Calculated properties

* ClFNa2 (No. 123): PBEsol (remark: doubtful: the cell and its end members may not have kept one structure) ΔE_mix vs. Fm-3m NaCl and Fm-3m NaF 127.8 meV/atom
* ClF3Na4 (No. 221): PBEsol (remark: doubtful: the cell and its end members may not have kept one structure) ΔE_mix vs. Fm-3m NaCl and Fm-3m NaF 119.4 meV/atom
* Cl3FNa4 (No. 221): r²SCAN (remark: doubtful: it includes the strain energy of another functional's geometry) ΔE_mix vs. Fm-3m NaCl and Fm-3m NaF 91.98 meV/atom